Computed values

Task: estimate the r²SCAN result for TiTaCN in C2/m.
Answer: average distance between Ta and its 6 nearest neighbours 2.194 Å

Q: What does r²SCAN give for La2TaNbO8 in Cm (m/n superlattice, m = 2, n = 2)?
A: The average distance between Ta and its 6 nearest neighbours is 1.991 Å and the average distance between Nb and its 6 nearest neighbours is 1.992 Å.